Calculated properties

| Formula | Symmetry | Case | Theory | VBM depth below vacuum [eV] |
|---|---|---|---|---|
| K3NbSe2Te2 | Fmm2 | (110) surface, 16.2 Å film | r²SCAN+D3(BJ) | 5.37 |
| Mg2Cd2STe3 | Cm | (010)-oriented surface, film 8.9 angstroms in thickness | HISS | 6.47 |
| Cs2CaCl2I2 | I4/mmm | (100)-oriented surface, film 13.5 angstroms in thickness | HSE | 5.97 |
| WSSe | Pnma | sheet, 2 layers | HISS | 5.68 |
| GaAlSe3 | - | Sn substituting for Ga in a sheet, 1 in 6 | WC | 5.56 |
| PbSn4S5 | I4 | (100) surface, 13.7 Å film | GGA-PBEsol | 4.13 |
| half-Heusler ThRhSb | - | (110)-oriented surface, film 11.7 angstroms in thickness | GGA-PBEsol | 3.56 |
| KNaLaNbO5 | P4/nmm | (100)-oriented surface, film 11.5 angstroms in thickness | HSE12s | 5.30 |
| MgCdZn2Te4 | R3m | (11-20) surface, 11.0 Å film | r²SCAN | 5.58 |
| CsAlSe2 | C2/c | (001)-oriented surface, film 5.5 angstroms in thickness | GGA-PBEsol | 4.75 |
| Mg2C3 | Pnnm | (001)-oriented surface, film 5.6 angstroms in thickness | MS-PBEl | 3.30 |
| AsSe2 | C2/m | two-dimensional structure, number of layers: 3 | HISS+SOC | 5.32 |
| ScIrO4 | P21/c | (001)-oriented surface, film 3.5 angstroms in thickness | GGA-PBEsol | 5.97 |
| Tl2S2Te | Cmc21 | (110)-oriented surface, film 17.8 angstroms in thickness | GGA-PBEsol | 4.49 |
| YPSe4 | P-1 | two-dimensional structure, number of layers: 2 | rVV10 | 5.90 |
| Cd2OSe | Cmc21 | (100) surface, 3.7 Å film | HSE | 6.46 |